At the hybrid DFT (HSE06) level, an O vacancy with added H near the interface of SiO2 on GaN(1-100) (0.7 Å into the amorphous SiO2 from interface 1) (remark: one site in one model; not checked against measurements) shows a binding energy (positive if bound) relative to a free H atom (charge +1 before and after) of 3.51 eV, a binding energy (positive if bound) relative to a free H atom (Fermi level at mid-gap of GaN) of 3.10 eV and a binding energy (positive if bound) relative to a free H atom (Fermi level at the CBM of GaN) of 1.50 eV.